splitting of adsorbed cod into adsorbed cyclo[CH₂CH₂CHCHCH₂CHCHCH] and adsorbed H on Ir(100), cod: 1,5-cyclooctadiene by harmonic transition-state theory on r²SCAN+rVV10//rev-vdW-DF2 (remark: the same calculation in rev-vdW-DF2 missed its lab check on barriers) -> log10 of the forward rate constant in s⁻¹ (200 °C) 9.7, log10 of the forward rate constant in s⁻¹ (300 °C) 10.2, log10 of the forward rate constant in s⁻¹ (400 °C) 10.6, log10 of the backward rate constant in s⁻¹ (300 °C, per site at unit coverages) 2.0, log10 of the reaction probability per collision from the gas (300 °C) 0.0
the reaction SiH3I* → SiH3* + I* on Si/Ti-terminated C54-TiSi2(131) (axes a < b < c) by harmonic transition-state theory on r²SCAN+rVV10//rev-vdW-DF2 (remark: the same calculation in rev-vdW-DF2 missed its lab check on barriers; it probably has a faster way to split; no saddle, as the path falls straight to the products) -> log10 of the forward rate constant in s⁻¹ (200 °C) 13.0, log10 of the forward rate constant in s⁻¹ (300 °C) 13.1, log10 of the forward rate constant in s⁻¹ (400 °C) 13.1, log10 of the backward rate constant in s⁻¹ (300 °C, per site at unit coverages) 2.2, log10 of the reaction probability per collision from the gas (300 °C) 0.0
Si₃H₈* → SiH₃SiH₂* + SiH₃* on tetragonal WSi₂(112) (Si-terminated) with 4.8 CH₃/nm² preadsorbed, in-plane cell area 1.24 nm² by harmonic transition-state theory on RPBE//rev-vdW-DF2 (remark: the barrier may be too high, as the path starts above the reactants' lowest state; the layer rearranges into a higher form than its reference, and a lower one may exist; DFT didn't follow the whole path; the reactant is unbound in this method, so this means little) -> log10 of the forward rate constant in s⁻¹ (200 °C) -16.0, log10 of the forward rate constant in s⁻¹ (300 °C) -11.2, log10 of the forward rate constant in s⁻¹ (400 °C) -7.8
reaction Ru(CH2CHCHCH2)(PhEt)* → Ru(CH2CHCHCH2)* + PhEt* on Ru(0001) precovered with 3.8 NH per nm², 1.59 nm² cell, PhEt: ethylbenzene by harmonic transition-state theory on rev-vdW-DF2 (remark: this method missed its lab check on clean surfaces' barriers; a bond is so stretched that an adsorbate may be little more than its pieces; may be too fast, as any rise to the separated fragments isn't counted) -> log10 of the forward rate constant in s⁻¹ (200 °C) 9.6, log10 of the forward rate constant in s⁻¹ (300 °C) 10.1, log10 of the forward rate constant in s⁻¹ (400 °C) 10.5